* C17H15ClO2 (P21): r2SCAN+rVV10 principal EFG component Vzz at the Cl site 34.4 ×10²¹ V/m², Cl quadrupolar asymmetry parameter ηQ 0.13, magnitude of the Cl quadrupole coupling constant 68.0 MHz, highest nuclear quadrupole resonance frequency of chlorine 34.1 MHz
* RaHgBr4 (I41/amd): r2SCAN+rVV10 principal EFG component Vzz at the Ra site -3.26 ×10²¹ V/m², Ra quadrupolar asymmetry parameter ηQ 0.00, principal EFG component Vzz at the Br site 28.6 ×10²¹ V/m², Br quadrupolar asymmetry parameter ηQ 0.29, magnitude of the Br quadrupole coupling constant 213 MHz, highest nuclear quadrupole resonance frequency of bromine 108 MHz
* Ca3BiP (C2/c): r2SCAN+rVV10 principal EFG component Vzz at the Bi site 8.51 ×10²¹ V/m², Bi quadrupolar asymmetry parameter ηQ 0.74, magnitude of the Bi quadrupole coupling constant 86.8 MHz, highest nuclear quadrupole resonance frequency of bismuth 13.8 MHz
* BaSr2GaO (P4/mmm): r2SCAN+rVV10 principal EFG component Vzz at the Ba site -9.17 ×10²¹ V/m², Ba quadrupolar asymmetry parameter ηQ 0.47, magnitude of the Ba quadrupole coupling constant 52.4 MHz, highest nuclear quadrupole resonance frequency of barium 27.1 MHz, principal EFG component Vzz at the Sr site -10.2 ×10²¹ V/m², Sr quadrupolar asymmetry parameter ηQ 0.08
* YbRh2Ge2 (I4/mmm): DFT (r2SCAN) principal EFG component Vzz at the Rh site -0.55 ×10²¹ V/m², Rh quadrupolar asymmetry parameter ηQ 0.00, principal EFG component Vzz at the Ge site 3.78 ×10²¹ V/m², Ge quadrupolar asymmetry parameter ηQ 0.00, magnitude of the Ge quadrupole coupling constant 17.9 MHz, highest nuclear quadrupole resonance frequency of germanium 2.98 MHz
* BaCuCo2F8 (P-1): r2SCAN+U principal EFG component Vzz at the Ba site 14.1 ×10²¹ V/m², Ba quadrupolar asymmetry parameter ηQ 0.73, magnitude of the Ba quadrupole coupling constant 80.5 MHz, highest nuclear quadrupole resonance frequency of barium 43.7 MHz, principal EFG component Vzz at the Cu site -22.0 ×10²¹ V/m², Cu quadrupolar asymmetry parameter ηQ 0.45
* Zr3MnNi8 (R3m): DFT (r2SCAN) principal EFG component Vzz at the Mn site -0.70 ×10²¹ V/m², Mn quadrupolar asymmetry parameter ηQ 0.00, magnitude of the Mn quadrupole coupling constant 5.56 MHz, highest nuclear quadrupole resonance frequency of manganese 1.67 MHz
* MgScAlO4 (R3m): DFT (r2SCAN) principal EFG component Vzz at the Mg site 0.58 ×10²¹ V/m², Mg quadrupolar asymmetry parameter ηQ 0.00, magnitude of the Mg quadrupole coupling constant 2.79 MHz, highest nuclear quadrupole resonance frequency of magnesium 0.836 MHz, principal EFG component Vzz at the Sc site 4.07 ×10²¹ V/m², Sc quadrupolar asymmetry parameter ηQ 0.00
* ZrFeAl5 (P4/mmm): DFT (r2SCAN) principal EFG component Vzz at the Zr site -3.26 ×10²¹ V/m², Zr quadrupolar asymmetry parameter ηQ 0.00, magnitude of the Zr quadrupole coupling constant 13.9 MHz, highest nuclear quadrupole resonance frequency of zirconium 4.16 MHz, principal EFG component Vzz at the Fe site 2.26 ×10²¹ V/m², Fe quadrupolar asymmetry parameter ηQ 0.00
* ZrSn(BO3)2 (R-3): DFT (r2SCAN) principal EFG component Vzz at the B site 2.70 ×10²¹ V/m², B quadrupolar asymmetry parameter ηQ 0.00, magnitude of the B quadrupole coupling constant 2.65 MHz, highest nuclear quadrupole resonance frequency of boron 1.33 MHz, principal EFG component Vzz at the O site -5.25 ×10²¹ V/m², O quadrupolar asymmetry parameter ηQ 0.90
* SrPt2B (P6222): DFT (r2SCAN) principal EFG component Vzz at the Sr site -2.08 ×10²¹ V/m², Sr quadrupolar asymmetry parameter ηQ 0.48, magnitude of the Sr quadrupole coupling constant 15.3 MHz, highest nuclear quadrupole resonance frequency of strontium 2.51 MHz, principal EFG component Vzz at the B site -1.07 ×10²¹ V/m², B quadrupolar asymmetry parameter ηQ 0.62
* chalcopyrite BeGeAs2: DFT (r2SCAN) principal EFG component Vzz at the Be site -0.025 ×10²¹ V/m², Be quadrupolar asymmetry parameter ηQ 0.00, magnitude of the Be quadrupole coupling constant 0.032 MHz, highest nuclear quadrupole resonance frequency of beryllium 0.016 MHz, principal EFG component Vzz at the Ge site 0.32 ×10²¹ V/m², Ge quadrupolar asymmetry parameter ηQ 0.00
* NaTlCdTe2 (C2/m): r2SCAN+rVV10 principal EFG component Vzz at the Cd site 1.52 ×10²¹ V/m², Cd quadrupolar asymmetry parameter ηQ 0.64
* YInSn2 (P4/mmm): DFT (r2SCAN) principal EFG component Vzz at the Y site -0.40 ×10²¹ V/m², Y quadrupolar asymmetry parameter ηQ 0.00, principal EFG component Vzz at the In site 8.50 ×10²¹ V/m², In quadrupolar asymmetry parameter ηQ 0.00, magnitude of the In quadrupole coupling constant 159 MHz, highest nuclear quadrupole resonance frequency of indium 26.5 MHz
* La2MnAuC (P4/mmm): DFT (r2SCAN) principal EFG component Vzz at the La site -29.9 ×10²¹ V/m², La quadrupolar asymmetry parameter ηQ 0.00, magnitude of the La quadrupole coupling constant 149 MHz, highest nuclear quadrupole resonance frequency of lanthanum 31.9 MHz, principal EFG component Vzz at the Mn site -19.5 ×10²¹ V/m², Mn quadrupolar asymmetry parameter ηQ 0.00
* Ba2MgGa2P4 (C2/m): DFT (r2SCAN) principal EFG component Vzz at the Ba site -4.48 ×10²¹ V/m², Ba quadrupolar asymmetry parameter ηQ 0.80, magnitude of the Ba quadrupole coupling constant 25.5 MHz, highest nuclear quadrupole resonance frequency of barium 14.1 MHz, principal EFG component Vzz at the Mg site 3.00 ×10²¹ V/m², Mg quadrupolar asymmetry parameter ηQ 0.03